Simulation summary

Formula	Symmetry	Method	Result
C15 ScAl2	Fd-3m	PBE	volume per atom 18.2 Å3/atom
NbMnBa₄O₉	P2	r²SCAN+U	magnetization M 0.00 Bohr magnetons per atom
EuS₃	P4̄2₁m	r²SCAN+D3	ΔEf -1.21 eV atom⁻¹
IrTm₃	Pnma	r2SCAN	crystallographic density Dx 11.50 g/cm³; DOS(EF) 0.78 per eV per atom